{"compound": "bare Ru(0001) versus amorphous Ta2O5 with 4.7 OH per nm²", "system": "initial uptake of bis(cyclopentadienyl)ruthenium with no inhibitor, precursor at 10 Pa", "method": "transition-state theory on r2SCAN+rVV10 (no better than guessing on published processes)", "remark": "this method missed its lab check on sticking probabilities; first steps on ideal surfaces, not a film's selectivity; one patch of a glass that a learned potential made; the slab has a lower form; this approach missed its lab check on selectivity; uptake on Ru(0001) may be too high", "log10 of the uptake rate ratio of Ru(0001) to Ta2O5 at 150 °C": 13.9, "log10 of the uptake rate ratio of Ru(0001) to Ta2O5 at 250 °C": 11.2, "log10 of the uptake rate ratio of Ru(0001) to Ta2O5 at 350 °C": 9.3}